Simulation summary

ωB97X-D3(BJ) predicts that the transition state of the gas-phase ligand exchange Ir(acac)(cod) + AlCl3 → Ir(cod)Cl + Al(acac)Cl2 (singlet path, step 2 of 2; acac: acetylacetonate, cod: 1,5-cyclooctadiene) has a Al-O distance (bond that the reaction forms) of 1.86 Å and a Al-O Mayer bond order (bond that the reaction forms) of 1.27.
B3LYP-D4/C-PCM gives TS1 for Al-O cleavage of AlCl2(H2O)-OAl(OH)2(H2O) (Al2O3 cluster model) by aqueous F⁻ (3 further explicit waters, etchant at 1 mol/L, a path on which the metal first binds the new group; at this point: Al-F forms and H transfer) a Al-O distance (bond to the leaving group) of 1.866 Å, a magnitude of the imaginary frequency of 114 cm-1, a Al-F distance (forming bond) of 2.566 Å and an angle between the forming bond and the bond to the leaving group of 78 degrees.